DFT results

| Crystal | Space group | Functional | Calculated least direct gap [eV] | Density [g/cm³] | Energy above competing phases [meV/atom] |
|---|---|---|---|---|---|
| Sr4Ti3O10 | I4/mmm | HSE06 hybrid DFT | 3.73 | 5.10 | -1 |